Calculated properties

Formula & Symmetry & Case & Theory & Remark & Result & lab value \\
\hline
SnSb$_{2}$Se$_{2}$Te$_{2}$ & R3m & free-standing 2D crystal, layer number N = 1 & PBEsol+D3(BJ) & doubtful & VBM depth below vacuum 5.08 eV & - \\
wurtzite ZnSe & P63mc & (10-10) surface, 14.0 Å film & PBE & - & computed band-gap energy 1.55 eV & bulk ZnSe (wurtzite, P63mc): band gap 2.8 eV \\
GaAlNAs & P3m1 & neutral antisite Al on the Ga sublattice ($\mathrm{Al_{Ga}}$), 36-atom host supercell & PBE+D4 & doubtful & DOS within ~0.4 eV of E$_{F}$ 0.122 states/eV per atom & - \\
SnSi$_{3}$Ge$_{4}$ & P$\bar{4}$3m & neutral Sn vacancy defect ($\mathrm{Vac_{Sn}}$), relative to the pure elements, supercell of 32 atoms & LAK & - & energy of formation 3.02 eV & - \\